{"compound": "AlP", "system": "isolated sheet", "method": "HSE06@PBE", "computed band gap [eV]": 3.21}
{"compound": "TaSi2", "system": "thin (0001)-oriented layer, approx. thickness 9 Å, W instead of the outermost Ta", "method": "DFT (r2SCAN)", "density of states within about 0.2 eV of the Fermi level [states/eV per atom]": 0.511}